First-principles data

Compound; Symmetry; System; Functional; Calculated energy band gap [eV]
PtNi2CuAl2 (110) surface; #99; film thickness 6.2 Å; PBEsol; 0.00